First-principles data

* SrPb2F6 [Immm], (100) surface, 8.3 Å film: DFT-PBEsol electron affinity 1.69 eV
* In4GaP5 [I-4m2]: DFT (r2SCAN) volume 24.6 Å³/atom